First-principles data

[MS1] CuPdBaSi [R3m], (11-20) surface, 8.4 Å slab: density of states within about 0.2 eV of the Fermi level = 0.585 states/eV per atom
[DFT-r2SCAN] Zn6Pd3La2 [P31m], neutral Zn interstitial, 33-atom supercell, elemental reference states: formation energy = 0.74 eV